Calculated properties

We ran r2SCAN meta-GGA on fcc Cu Σ9 (221)[1-10] symmetrical tilt grain boundary with Mn impurity (substituting for Cu 3.4 Å from the boundary plane, one solute atom per 0.77 nm²) (remark: this method missed its lab check) and found that its segregation energy from a substitutional site in bulk Cu (negative if bound) is -0.03 eV.